First-principles data

Calculations on slip by 1/2[1-11] on (110) in RhAl (Pm-3m) (under 3% compressive strain along the plane's normal, counting the work against that constant stress) with r2SCAN yield a slip vector length of 2.580 Å. With RPBE//r2SCAN+rVV10, we obtain for the etch step *Zr + *OH + HF(g) → *Zr-F + H2O(g) (HF turning OH into H2O) on hydroxylated m-ZrO2(-111) (4.5 bridging OH nm⁻²) (1.33 nm² cell) (remark: not checked against measurements) an adsorption energy before reaction (negative if bound) of -0.38 eV, a reaction energy (from the separated reactants to the separated products) of -0.70 eV, a reaction energy (from the separated reactants to the adsorbed products, before desorption) of -1.33 eV and a desorption energy of the gaseous product of 0.63 eV. With r2SCAN+rVV10, we obtain for PhSH adsorbed on α-cristobalite SiO2(101) with 2.4 OSiMe3 and 2.4 OH per nm² (coverage 0.61 per nm², intact) (remark: distant slab atoms move, so it may depend on the cell's size; one of several forms of this termination) a shortest hydrogen bond (S-H···O, from the adsorbate's H to the acceptor) of 2.26 Å. With RPBE//rev-vdW-DF2, we obtain for the reaction Al(acac)(CH3)2* → Al(CH3)2* + acac* on Mo(111) (acac: acetylacetonate) (remark: the barrier may be far too high, as the path may not begin at the reactant's lowest pose) an activation barrier from the adsorbed reactant of 0.42 eV and an energy of the transition state relative to the gas-phase reactant of -0.51 eV. Calculations on an O atom (bonded to 1 In and 2 Zn; 3.83 Å from the defect) at an O vacancy holding two H (charge +2; as one H on metal and a hydroxyl; the missing O was bonded to 2 In and 1 Zn; nearest metals Zn at 1.9 Å, In at 2.0 Å, In at 2.3 Å, In at 3.2 Å and In at 3.4 Å) in amorphous In-Zn mixed oxide with a molar In-to-Zn ratio of 1:1 with HSE06 on r2SCAN geometries (remark: such values missed their lab check; a learned potential made the glass) yield a quadrupole coupling C_Q of ¹⁷O of 3.63 MHz. Calculations on an ordered monolayer of the sulfonic acid C8H18O3S (R-SO3H → RSO3* + H*, R = octyl, H* on a surface anion) on bare monoclinic HfO2(-111) (4.58 molecules per nm², 2 per cell) with r2SCAN+rVV10 on rev-vdW-DF2 geometries (remark: not checked against measurements) yield a reaction energy per molecule (from the uncoated surface and the gas, negative if favourable) of -3.17 eV. Calculations on the reaction Ru(Me-amd)2* + H* → Ru(Me-amd)* + HMe-amd* on Ru(10-11) (HMe-amd: N,N'-dimethylacetamidine, Me-amd: N,N'-dimethylacetamidinate) with harmonic transition-state theory on rev-vdW-DF2 (remark: this method missed its lab check on barriers; the saddle is only one stage's, and another may be higher; DFT didn't follow the whole path) yield a log10 of the forward rate constant in s⁻¹ (200 °C, per site at unit coverages) of -11.6, a log10 of the forward rate constant in s⁻¹ (300 °C, per site at unit coverages) of -7.0, a log10 of the forward rate constant in s⁻¹ (400 °C, per site at unit coverages) of -3.8 and a log10 of the backward rate constant in s⁻¹ (300 °C, per site at unit coverages) of -2.3. With HSE06 on r2SCAN+rVV10 geometries, we obtain for a van der Waals heterostructure of monolayer InSe on polar monolayer Al2Te3 (α-In2Se3 structure) (1×1 on 1×1 cells, the polar layer strained to fit, the polar layer's dipole away from InSe, which lies on its sixfold side) (remark: not checked against measurements) a computed band gap of 1.33 eV.